Simulation summary

With r2SCAN+U, we obtain for FrVOF<sub>3</sub> (space group No. 55) a formation energy of -2.98 eV/atom.

With DFT-r2SCAN, we obtain for La5ZnAl4 (space group P4/mmm) a minimum La–Zn interatomic distance of 3.27 Å and a minimum La–Al interatomic distance of 3.29 Å.

Calculations on ZrAuInGa (space group No. 47) with DFT-r2SCAN yield an absorptive part of the interband relative permittivity at 3 eV of 14 and an absorptive part of the interband relative permittivity at 5 eV of 12.

With DFT-r2SCAN, we obtain for Y<sub>11</sub>Al<sub>2</sub>Ge<sub>8</sub> (space group No. 139) an average partial charge on yttrium by Bader partitioning of 1.58 e, an average partial charge on aluminum by Bader partitioning of -0.86 e and an average partial charge on germanium by Bader partitioning of -1.95 e.